Calculated properties

| formula | theory | remark | mean coordination by solid-angle shells | mean bond length by solid-angle shells [Å] |
|---|---|---|---|---|
| glassy Zr67B19La14 | r2SCAN | a learned potential made the glass; the density missed its lab check | 11.700 | 3.12 |